First-principles data

r2SCAN+rVV10 run on Sn4Ge4Cl3F13 (space group P1) finished: formation energy per atom = -2.10 eV/atom
r2SCAN+U run on LiMoO2 (space group R-3m) finished: modulus of rigidity = 37 GPa, elastic modulus (E) = 98 GPa